Task: estimate the r2SCAN+rVV10 on rescaled rev-vdW-DF2 geometries result for atomic N on the Si-terminated C54-TiSi2(111) surface (axes a < b < c, 1.5 N atoms/nm², most stable site) (remark: the same calculation in rev-vdW-DF2 missed its lab check on pure metals; the clean surface is partly reconstructed).
Answer: adsorption energy (N taken from gaseous NH3 minus 3/2 H2, negative if exothermic) -0.34 eV

Q: What does LC-ωPBE-D3(BJ)/SMD//B3LYP-D4 give for the wet-etch step in which aqueous HF2⁻ breaks the Ge-Si bond of the SiGe cluster model Ge(SiH3)(OH)2-SiH3 (4 further explicit waters, etchant at 1 mol/L, an alternative to the lowest path found, associative path) (remark: this method missed its lab check; ωB97M-V's barriers for Ge and SiGe are far above those from measured etch rates)?
A: The Gibbs energy barrier at 25 °C (largest rise from the reactants or any minimum reached first) is 152.8 kJ/mol.

Q: What does r²SCAN give for Hf0.5Zr0.5O2 (polar orthorhombic, No. 29) doped with Ca and Nb on 6.25% and 12.5% of the cation sites respectively (stress-free, one quasi-random Hf13Zr13Nb4Ca2O64 cell, single domain, axis 1 the long one and 3 along the polarization as counted from fluorite) (remark: not checked against measurements)?
A: The piezoelectric constant e33 is -1.61 C/m², the piezoelectric constant e31 is -2.37 C/m², the piezoelectric constant e32 is -1.88 C/m², the piezoelectric constant e15 is -0.26 C/m² and the piezoelectric constant e24 is 0.89 C/m².

Task: estimate the LDA result for Zn/Ta co-doped rocksalt GaN with 4.17% Zn and 2.08% Ta on the cation sites (stress-free, one quasi-random Ga45Zn2TaN48 cell) (remark: not checked against measurements).
Answer: lattice constant a 4.194 Å